| Crystal | Symmetry | observed | Theory | Result |
|---|---|---|---|---|
| Ra3CdTa2O9 | P-3m1 | - | r²SCAN shifted to the HSE06 gap | RI at 589 nm (polarization ⊥ c) 2.10; refractive index for 589 nm light polarised parallel to the c-axis 2.09 |
| triclinic TlBi2Cl7 | P-1, No. 2 | - | r²SCAN+rVV10 shifted to the HSE06 gap | RI at 589 nm (vibration direction 11° from a) 2.18; n(589 nm) at 9° from the b axis 2.20; refractive index at 589 nm for light polarized nearly perpendicular to the ab plane 2.21 |
| Cs2LiVI6 | C2/m | - | r²SCAN+U+rVV10 shifted to the HSE06 gap | n(589 nm) at 6° from the b axis 2.37; refractive index n for 589 nm light polarised at 35° to the c axis 2.43; RI at 589 nm (vibration direction 36° from a) 2.59 |
| trigonal KIrBeH6 | P312, No. 149 | - | r²SCAN shifted to the HSE06 gap + spin-orbit coupling | RI at 589 nm (polarization ⊥ c) 2.05; refractive index for 589 nm light polarised parallel to the c-axis 1.86 |
| monoclinic K2Te4O9 | P21/c, No. 14 | - | r²SCAN shifted to the HSE06 gap | refractive index n for 589 nm light polarised at 47° to the c axis 1.92; RI at 589 nm (vibration direction 30° from a) 2.03; RI at 589 nm (along b) 2.11 |
| SrHg2Br6 | C2/m | - | r²SCAN+rVV10 shifted to the HSE06 gap | refractive index at 589 nm for light polarized nearly perpendicular to the ab plane 2.05; RI at 589 nm (along b) 2.17; RI at 589 nm (vibration direction 5° from a) 2.33 |
| tetragonal Bi2MgO4 | P42/mbc, No. 135 | - | r²SCAN shifted to the HSE06 gap | RI at 589 nm (polarization ⊥ c) 2.23; refractive index for 589 nm light polarised parallel to the c-axis 2.20 |
| monoclinic CsNaZnBr4 | P21/m, No. 11 | - | r²SCAN+rVV10 shifted to the HSE06 gap | RI at 589 nm (along b) 1.77; RI at 589 nm (vibration direction 9° from a) 1.78; refractive index at 589 nm for light polarized nearly perpendicular to the ab plane 1.79 |
| Ba2LaPaS6 | P21/c | - | r²SCAN+rVV10 shifted to the HSE06 gap | RI at 589 nm (vibration direction 45° from a) 2.46; refractive index n for 589 nm light polarised at 10° to the c axis 2.47; RI at 589 nm (along b) 2.49 |
| triclinic CuInI2Br2 | P1, No. 1 | - | r²SCAN+rVV10 shifted to the HSE06 gap | RI at 589 nm (vibration direction 22° from a) 2.18; n(589 nm) at 5° from the b axis 2.21; refractive index n for 589 nm light polarised at 54° to the c axis 2.30 |
| LiBiB2O5 | C2/c | - | r²SCAN shifted to the HSE06 gap + spin-orbit coupling | RI at 589 nm (along b) 1.85; refractive index for 589 nm light polarised parallel to the c-axis 1.88; refractive index at 589 nm normal to the bc plane 1.99 |
| trigonal BaAg2Te2 | P-3m1, No. 164 | - | r²SCAN+rVV10 shifted to the HSE06 gap | RI at 589 nm (polarization ⊥ c) 3.32; refractive index for 589 nm light polarised parallel to the c-axis 3.24 |
| orthorhombic ScVO2Br2 | Pmm2, No. 25 | - | r²SCAN+U+rVV10 shifted to the HSE06 gap | refractive index along the a axis at 589 nm 2.14; RI at 589 nm (along b) 1.95; refractive index for 589 nm light polarised parallel to the c-axis 2.04 |
| Ba3As2S8 | P21/c | - | r²SCAN+rVV10 shifted to the HSE06 gap | RI at 589 nm (vibration direction 29° from a) 2.36; RI at 589 nm (along b) 2.43; refractive index n for 589 nm light polarised at 29° to the c axis 2.44 |
| triclinic NaH2As3O9 | P-1, No. 2 | - | r²SCAN shifted to the HSE06 gap | refractive index n for 589 nm light polarised at 14° to the c axis 1.70; n(589 nm) at 58° from the b axis 1.72; RI at 589 nm (vibration direction 29° from a) 1.73 |
| tetragonal WO3 (tungsten(VI) oxide) | P-421m, No. 113 | WO3 (P21/c): refractive index 2.5 (single crystal, 298 K, mean of principal indices, modified Chaulnes method), refractive index 2.3 | r²SCAN shifted to the HSE06 gap | RI at 589 nm (polarization ⊥ c) 2.39; refractive index for 589 nm light polarised parallel to the c-axis 2.29 |
| monoclinic Na2BaNpCl8 | P2/m, No. 10 | - | r²SCAN+rVV10 shifted to the HSE06 gap | refractive index n for 589 nm light polarised at 39° to the c axis 1.72; RI at 589 nm (along b) 1.74; RI at 589 nm (vibration direction 40° from a) 1.77 |
| Sr3CaH4Br4 | P4mm | - | r²SCAN+rVV10 shifted to the HSE06 gap | RI at 589 nm (polarization ⊥ c) 1.96; refractive index for 589 nm light polarised parallel to the c-axis 1.97 |
| orthorhombic CaLu2S4 | Pnma, No. 62 | - | r²SCAN shifted to the HSE06 gap | refractive index along the a axis at 589 nm 2.51; RI at 589 nm (along b) 2.55; refractive index for 589 nm light polarised parallel to the c-axis 2.44 |
| YCu2ScO4 | P-3m1 | - | r²SCAN shifted to the HSE06 gap | RI at 589 nm (polarization ⊥ c) 2.28; refractive index for 589 nm light polarised parallel to the c-axis 2.09 |
| orthorhombic Cu2NiO3 | Pmmn, No. 59 | - | r²SCAN+U shifted to the HSE06 gap | refractive index along the a axis at 589 nm 3.26; RI at 589 nm (along b) 2.54; refractive index for 589 nm light polarised parallel to the c-axis 2.31 |
| Cs2RhVS4 | Fddd | - | r²SCAN+rVV10 shifted to the HSE06 gap | refractive index along the a axis at 589 nm 3.24; RI at 589 nm (along b) 1.91; refractive index for 589 nm light polarised parallel to the c-axis 2.18 |
| triclinic C13H10N2O6S | P-1, No. 2 | - | r²SCAN+rVV10 shifted to the HSE06 gap | refractive index n for 589 nm light polarised at 46° to the c axis 1.80; n(589 nm) at 24° from the b axis 1.88; RI at 589 nm (vibration direction 26° from a) 2.04 |
| monoclinic Y2FeAlO6 | P21/c, No. 14 | - | r²SCAN+U shifted to the HSE06 gap | refractive index at 589 nm for light polarized nearly perpendicular to the ab plane 2.05; RI at 589 nm (vibration direction 23° from a) 2.08; n(589 nm) at 22° from the b axis 2.08 |
| PbMgSn2Cl8 | P2/m | - | r²SCAN shifted to the HSE06 gap + spin-orbit coupling | refractive index n for 589 nm light polarised at 22° to the c axis 2.13; RI at 589 nm (vibration direction 22° from a) 2.14; RI at 589 nm (along b) 2.17 |
| rhombohedral Rb2HgZr3O8 | R3m, No. 160 | - | r²SCAN shifted to the HSE06 gap | RI at 589 nm (polarization ⊥ c) 1.98; refractive index for 589 nm light polarised parallel to the c-axis 1.77 |
| BaLaGaS4 | P21/m | - | r²SCAN+rVV10 shifted to the HSE06 gap | RI at 589 nm (along b) 2.42; RI at 589 nm (vibration direction 53° from a) 2.43; refractive index n for 589 nm light polarised at 35° to the c axis 2.48 |
| monoclinic CaHgI4 | P2/m, No. 10 | - | r²SCAN+rVV10 shifted to the HSE06 gap | 589 nm index of refraction with vibration direction approximately normal to (100) 2.45; RI at 589 nm (along b) 2.47; refractive index n for 589 nm light polarised at 5° to the c axis 2.49 |
| tetragonal Fr2TaOCl5 | I4mm, No. 107 | - | r²SCAN+rVV10 shifted to the HSE06 gap | RI at 589 nm (polarization ⊥ c) 1.83; refractive index for 589 nm light polarised parallel to the c-axis 1.81 |
| monoclinic LiFe(CO3)(SO4) | P21, No. 4 | - | r²SCAN+U shifted to the HSE06 gap | RI at 589 nm (along b) 1.58; 589 nm index of refraction with vibration direction approximately normal to (100) 1.59; refractive index n for 589 nm light polarised at 5° to the c axis 1.73 |
| hexagonal La3ZnAlSe7 | P63, No. 173 | - | r²SCAN+rVV10 shifted to the HSE06 gap | RI at 589 nm (polarization ⊥ c) 2.89; refractive index for 589 nm light polarised parallel to the c-axis 2.75 |
| orthorhombic AuAlTe2 | Pccm, No. 49 | - | r²SCAN+rVV10 shifted to the HSE06 gap | refractive index along the a axis at 589 nm 2.90; RI at 589 nm (along b) 3.31; refractive index for 589 nm light polarised parallel to the c-axis 3.35 |